Simulation summary

formula & space group & case & theory & remark & result \\
\hline
tetragonal Sr2NiPt3SiGe3 & #115 & - & HSE06 & - & mean density of states in a window of roughly ±0.4 eV centred on EF 0.405 states/eV per atom; mixing enthalpy with respect to P-4m2 Sr2NiPt3Si4 and P-4m2 Sr2NiPt3Ge4 3.880 meV/atom \\
tetragonal Ti3Pt5 & #123 & neutral Pt vacancy (next to 2 Pt and 8 Ti), calculated in a cell of 32 atoms & rSCAN & - & mean density of states in a window of roughly ±0.4 eV centred on EF 0.521 states/eV per atom \\
tetragonal RuRh6Pd & #123 & neutral Rh antisite on the Pd site, calculated in a cell of 32 atoms & LDA (VWN) & - & mean density of states in a window of roughly ±0.4 eV centred on EF 1.258 states/eV per atom \\
Sr3Ti2O6 & I4/mmm & - & HSE06 & - & mean density of states in a window of roughly ±0.4 eV centred on EF 0.162 states/eV per atom \\
Pd3Sn2S2 & I213 & Sb substituting for Sn, 1 in 8 & GAM & - & mean density of states in a window of roughly ±0.4 eV centred on EF 0.344 states/eV per atom \\
Ti4AlSnC2 & P-6m2 & - & r2SCAN & - & mean density of states in a window of roughly ±0.4 eV centred on EF 0.401 states/eV per atom \\
T′-La2CuO4 & I4/mmm & - & r2SCAN+D3(BJ)-ATM & doubtful: the average over energy may be far from the value at the Fermi level itself, and can even change the other way & mean density of states in a window of roughly ±0.4 eV centred on EF 0.143 states/eV per atom \\
hexagonal PtAu & #194 & - & HSE06 & - & mean density of states in a window of roughly ±0.4 eV centred on EF 0.406 states/eV per atom \\